Formula; Space group; Theory; Result
Sc5GaGe2; I4/mcm, no. 140; r2SCAN; "mean atoms-in-molecules (AIM) charge on Sc 1.36 e; mean atoms-in-molecules (AIM) charge on Ga -2.49 e; mean atoms-in-molecules (AIM) charge on Ge -2.04 e"
LaNiIrSnP; P4/nmm, no. 129; r2SCAN; "mean atoms-in-molecules (AIM) charge on La 1.59 e; mean atoms-in-molecules (AIM) charge on Ni -0.12 e; mean atoms-in-molecules (AIM) charge on Ir -1.01 e; mean atoms-in-molecules (AIM) charge on Sn 0.25 e; mean atoms-in-molecules (AIM) charge on P -0.71 e"
Zn3Ga2(SeO3)6; P21/c; r2SCAN; "mean atoms-in-molecules (AIM) charge on Zn 1.41 e; mean atoms-in-molecules (AIM) charge on Ga 2.06 e; mean atoms-in-molecules (AIM) charge on Se 2.11 e; mean atoms-in-molecules (AIM) charge on O -1.17 e"
LiCdNbO4; Cmcm; r2SCAN; "mean atoms-in-molecules (AIM) charge on Li 0.90 e; mean atoms-in-molecules (AIM) charge on Cd 1.39 e; mean atoms-in-molecules (AIM) charge on Nb 2.67 e; mean atoms-in-molecules (AIM) charge on O -1.24 e"
Y4PdSeS2; P2/m; r2SCAN; "mean atoms-in-molecules (AIM) charge on Y 1.74 e; mean atoms-in-molecules (AIM) charge on Pd -2.01 e; mean atoms-in-molecules (AIM) charge on Se -1.59 e; mean atoms-in-molecules (AIM) charge on S -1.67 e"
RbCuCdS2; Cmme; r²SCAN+rVV10; "mean atoms-in-molecules (AIM) charge on Rb 0.83 e; mean atoms-in-molecules (AIM) charge on Cu 0.33 e; mean atoms-in-molecules (AIM) charge on Cd 0.84 e; mean atoms-in-molecules (AIM) charge on S -1.00 e"
Y2RuPd3Si4; P-4m2, no. 115; r2SCAN; "mean atoms-in-molecules (AIM) charge on Y 1.77 e; mean atoms-in-molecules (AIM) charge on Ru -0.93 e; mean atoms-in-molecules (AIM) charge on Pd -0.87 e; mean atoms-in-molecules (AIM) charge on Si 0.00 e"
SrPd6Sn4; P-6m2, no. 187; r2SCAN; "mean atoms-in-molecules (AIM) charge on Sr 1.40 e; mean atoms-in-molecules (AIM) charge on Pd -0.52 e; mean atoms-in-molecules (AIM) charge on Sn 0.42 e"
Sc5TaRu6; Cmmm, no. 65; r2SCAN; "mean atoms-in-molecules (AIM) charge on Sc 1.49 e; mean atoms-in-molecules (AIM) charge on Ta 1.16 e; mean atoms-in-molecules (AIM) charge on Ru -1.44 e"
Ti5Nb5Si6; Amm2, no. 38; r2SCAN; "mean atoms-in-molecules (AIM) charge on Ti 1.16 e; mean atoms-in-molecules (AIM) charge on Nb 0.69 e; mean atoms-in-molecules (AIM) charge on Si -1.54 e"
MnRhPt6; P4/mmm, no. 123; r2SCAN; "mean atoms-in-molecules (AIM) charge on Mn 1.13 e; mean atoms-in-molecules (AIM) charge on Rh 0.32 e; mean atoms-in-molecules (AIM) charge on Pt -0.24 e"
hR24-tungsten triboride; -; r2SCAN; "mean atoms-in-molecules (AIM) charge on W 1.35 e; mean atoms-in-molecules (AIM) charge on B -0.45 e"
Y2MnSnO6; R3, no. 146; r²SCAN+U; "mean atoms-in-molecules (AIM) charge on Y 2.24 e; mean atoms-in-molecules (AIM) charge on Mn 1.52 e; mean atoms-in-molecules (AIM) charge on Sn 2.50 e; mean atoms-in-molecules (AIM) charge on O -1.42 e"
Mg2Au4Zn; C2/m, no. 12; r2SCAN; "mean atoms-in-molecules (AIM) charge on Mg 1.62 e; mean atoms-in-molecules (AIM) charge on Au -0.94 e; mean atoms-in-molecules (AIM) charge on Zn 0.51 e"
CsCu2Mn3Te6; C2/m, no. 12; r²SCAN+rVV10; "mean atoms-in-molecules (AIM) charge on Cs 0.77 e; mean atoms-in-molecules (AIM) charge on Cu 0.15 e; mean atoms-in-molecules (AIM) charge on Mn 0.96 e; mean atoms-in-molecules (AIM) charge on Te -0.66 e"
CsSbCl4; C2/m, no. 12; r²SCAN+rVV10; "mean atoms-in-molecules (AIM) charge on Cs 0.88 e; mean atoms-in-molecules (AIM) charge on Sb 1.70 e; mean atoms-in-molecules (AIM) charge on Cl -0.65 e"
indium oxyhydroxide; P2_13, no. 198; r2SCAN; "mean atoms-in-molecules (AIM) charge on In 1.98 e; mean atoms-in-molecules (AIM) charge on O -1.30 e; mean atoms-in-molecules (AIM) charge on H 0.62 e"
C17H12I2N2O2; C2, no. 5; r²SCAN+rVV10; "mean atoms-in-molecules (AIM) charge on C 0.23 e; mean atoms-in-molecules (AIM) charge on H 0.08 e; mean atoms-in-molecules (AIM) charge on O -1.21 e; mean atoms-in-molecules (AIM) charge on N -1.31 e; mean atoms-in-molecules (AIM) charge on I 0.09 e"
Ir2PdZn4; I4/mmm, no. 139; r2SCAN; "mean atoms-in-molecules (AIM) charge on Ir -0.83 e; mean atoms-in-molecules (AIM) charge on Pd -0.42 e; mean atoms-in-molecules (AIM) charge on Zn 0.52 e"
Sr3Cu2P4; C2/m, no. 12; r2SCAN; "mean atoms-in-molecules (AIM) charge on Sr 1.43 e; mean atoms-in-molecules (AIM) charge on Cu -0.03 e; mean atoms-in-molecules (AIM) charge on P -1.06 e"
LaWN3; Pmc21; r2SCAN; "mean atoms-in-molecules (AIM) charge on La 2.01 e; mean atoms-in-molecules (AIM) charge on W 2.59 e; mean atoms-in-molecules (AIM) charge on N -1.53 e"
YbNiSi2; Cmcm, no. 63; r2SCAN; "mean atoms-in-molecules (AIM) charge on Yb 1.45 e; mean atoms-in-molecules (AIM) charge on Ni -0.97 e; mean atoms-in-molecules (AIM) charge on Si -0.24 e"
Pt2In2Ga; Immm, no. 71; r2SCAN; "mean atoms-in-molecules (AIM) charge on Pt -1.08 e; mean atoms-in-molecules (AIM) charge on In 0.77 e; mean atoms-in-molecules (AIM) charge on Ga 0.63 e"
ZrAg5; C2/m, no. 12; r2SCAN; "mean atoms-in-molecules (AIM) charge on Zr 1.21 e; mean atoms-in-molecules (AIM) charge on Ag -0.24 e"